formula; symmetry; method; result
cubic Hf6AuGa; Pm-3, cubic; r2SCAN meta-GGA; "Hf-site Vzz 21.5 ×10²¹ V/m²; ηQ(Hf) 0.58; magnitude of CQ(Hf) 1752 MHz; max. NQR freq. (Hf) 362 MHz; Au-site Vzz 0.00 ×10²¹ V/m²; Ga-site Vzz 0.00 ×10²¹ V/m²"
tetragonal SrRh2Si2; I4/mmm, tetragonal; r2SCAN meta-GGA; "Sr-site Vzz -5.11 ×10²¹ V/m²; ηQ(Sr) 0.00; magnitude of CQ(Sr) 37.7 MHz; max. NQR freq. (Sr) 6.28 MHz; Rh-site Vzz -0.72 ×10²¹ V/m²; ηQ(Rh) 0.00"
orthorhombic CaZnGa; Pnma, orthorhombic; r2SCAN meta-GGA; "Ca-site Vzz 0.74 ×10²¹ V/m²; ηQ(Ca) 0.03; magnitude of CQ(Ca) 0.725 MHz; max. NQR freq. (Ca) 0.155 MHz; Zn-site Vzz 3.89 ×10²¹ V/m²; ηQ(Zn) 0.17"
rhombohedral NaNi(CO3)2; R-3, rhombohedral; r²SCAN+U; "Na-site Vzz -0.88 ×10²¹ V/m²; ηQ(Na) 0.00; magnitude of CQ(Na) 2.21 MHz; max. NQR freq. (Na) 1.11 MHz; Ni-site Vzz 0.02 ×10²¹ V/m²; C-site Vzz 2.97 ×10²¹ V/m²"